Simulation summary

With r2SCAN meta-GGA, we obtain for hexagonal CaAu₂Ga in #194 a volume of 20.6 A^3/atom.
Calculations on monoclinic ScHfZr₂P₄ in #10 with r2SCAN meta-GGA yield a N(EF) including spin-orbit coupling of 0.40 per eV per atom and an E_coh with spin-orbit coupling of 5.88 eV per atom.
Calculations on hexagonal KCr₃Se₃ in #176 with r2SCAN meta-GGA yield a Vzz(K) of 0.66 ×10²¹ V/m², a quadrupole asymmetry parameter for potassium of 0.00, an absolute value of eQV_zz/h at the potassium nucleus of 0.966 MHz, a highest K NQR frequency of 0.483 MHz, a Vzz(Cr) of 2.82 ×10²¹ V/m² and a quadrupole asymmetry parameter for chromium of 0.83.
With r2SCAN meta-GGA, we obtain for rhombohedral Nb₂Mn₃Co in #166 a Vzz(Nb) of -2.45 ×10²¹ V/m², a quadrupole asymmetry parameter for niobium of 0.23, an absolute value of eQV_zz/h at the niobium nucleus of 19.0 MHz, a highest Nb NQR frequency of 3.14 MHz, a Vzz(Mn) of -1.51 ×10²¹ V/m² and a quadrupole asymmetry parameter for manganese of 0.52.
Calculations on trigonal ordered Ba₀.₅Ca₀.₅MgSn in #164 with r2SCAN meta-GGA yield a mean atoms-in-molecules (AIM) basin volume for Ba of 31.7 Å^3, a mean atoms-in-molecules (AIM) basin volume for Ca of 15.5 Å^3, a mean atoms-in-molecules (AIM) basin volume for Mg of 9.6 Å^3 and a mean atoms-in-molecules (AIM) basin volume for Sn of 57.6 Å^3.
Calculations on hexagonal Ni₆ZnAl in #187 with r2SCAN meta-GGA yield a Vzz(Zn) of -0.02 ×10²¹ V/m², a Vzz(Al) of -0.13 ×10²¹ V/m², a quadrupole asymmetry parameter for aluminum of 0.00, an absolute value of eQV_zz/h at the aluminum nucleus of 0.464 MHz and a highest Al NQR frequency of 0.139 MHz.
With r2SCAN meta-GGA, we obtain for ScTiIr2 in P4/mmm a wavelength of the dip in R(λ) of 420 nm and a reflectivity at the bottom of the spectral dip of 46 %.
Calculations on perovskite CaTcO₃ with HSE06 hybrid DFT yield a calculated smallest valence-to-conduction band separation at the same k-point of 2.63 eV.
Calculations on tetragonal Cu₃Si in #139 with r2SCAN meta-GGA yield a Vzz(Si) of 0.06 ×10²¹ V/m² and a quadrupole asymmetry parameter for silicon of 0.00.
With r2SCAN+U, we obtain for orthorhombic NiMnFeO₄ in #74 a ΔEf of -1.70 eV per atom.
With r2SCAN meta-GGA, we obtain for monoclinic Ni₂Pd₂Pt₅ in #12 a Ni–Pt nearest-neighbor distance of 2.63 angstrom, a Ni–Pd nearest-neighbor distance of 2.68 angstrom and a shortest Pt–Pt distance of 2.69 angstrom.
With r2SCAN meta-GGA, we obtain for tetragonal Sc₄Ru₃Rh in #139 a mean atoms-in-molecules (AIM) basin volume for Sc of 10.0 Å^3, a mean atoms-in-molecules (AIM) basin volume for Ru of 22.6 Å^3 and a mean atoms-in-molecules (AIM) basin volume for Rh of 22.6 Å^3.
With r2SCAN meta-GGA, we obtain for orthorhombic Sc₂IrAgGa₄ in #38 an Ir–Ga nearest-neighbor distance of 2.55 angstrom, a shortest Ga–Ga distance of 2.56 angstrom, an Ag–Ga nearest-neighbor distance of 2.60 angstrom, a Sc–Ir nearest-neighbor distance of 2.81 angstrom and a Sc–Ag nearest-neighbor distance of 2.84 angstrom.
Calculations on tetragonal K₂NaPdF₆ in #139 with HSE06 hybrid DFT yield a calculated smallest valence-to-conduction band separation at the same k-point of 2.75 eV.
With r2SCAN+rVV10, we obtain for hexagonal ordered Rb₂.₅K₀.₅Bi in #187 a ΔEf of -0.49 eV per atom.
Calculations on monoclinic KCu₄F₈ in #12 with r2SCAN+U yield a magnetic polarization J of 0.16 T and a spin polarization at the Fermi level of -100 %.
Calculations on rocksalt EuS with r2SCAN+rVV10 yield a magnetic moment at the Eu site of 6.77 μ_B and a magnetic moment at the S site of -0.07 μ_B.
Calculations on tetragonal YPt₂Ge₂ in #129 with r2SCAN meta-GGA yield a plasma frequency of 4.76 eV, a vF,rms of 5.53 ×10⁵ m/s, a ρλ of 12.8 ×10⁻¹⁶ Ω m², a ħω_p,min of 3.23 eV, a max. plasma freq. of 5.37 eV and a figure of merit ρλ along the optimal transport axis of 10.2 ×10⁻¹⁶ Ω m².
Calculations on cubic PtS₂ in #227 with r2SCAN meta-GGA yield a linear pressure coefficient of Eg of 0.9 meV/GPa, a calculated ∂Eg/∂(ln V) of -0.06 eV, a calculated logarithmic volume derivative of the minimum direct bandgap of -1.22 eV and a bulk modulus of 59.8 GPa.
With r2SCAN+rVV10 shifted to the HSE06 gap, we obtain for monoclinic Cs₂Au₂P₂S₆ in #12 an index of refraction at 589 nm along a principal axis tilted 7° from a of 2.25, an index of refraction for b-polarized light (589 nm) of 2.33 and a refractive index at 589 nm approximately along c* of 2.41.
Calculations on rhombohedral Na₃Li₃MgBr₈ in #166 with r2SCAN+rVV10 yield a volume of 24.0 A^3/atom.
Calculations on α-Pt₁₂Si₅ with r2SCAN meta-GGA yield a shear modulus of 46.0 GPa, a Young's modulus E of 129 GPa, a transverse contraction ratio of 0.40, a D_calc of 16.4 g/cm³, a bulk modulus of 219 GPa and a universal elastic anisotropy index of 1.1. When it is measured, the density is 16.83 g/cm³ (α, high-temperature, Pt12Si5 type).
With r2SCAN meta-GGA, we obtain for orthorhombic La₂RhN₃ in #71 an interband contribution to ε2 at 0.5 eV of 8.5, an interband contribution to ε2 at 0.75 eV of 5.5, an interband contribution to ε2 at 1 eV of 4.1, an interband contribution to ε2 at 1.25 eV of 4.9, an interband contribution to ε2 at 1.5 eV of 4.4 and an interband contribution to ε2 at 2 eV of 4.8.
With r2SCAN meta-GGA, we obtain for Ti2MoCo in Fm-3m an interband contribution to ε2 at 3 eV of 28 and an interband contribution to ε2 at 5 eV of 11.